- Mg₂ZnO₃ [P-6m2]: rigid-ion Morse (force field) volume 11.1 Å³ per atom
- Na₅Cl₃I₂ [C2/m], -1% biaxial strain in the (001) plane: GGA-PBE volume 27.4 Å³ per atom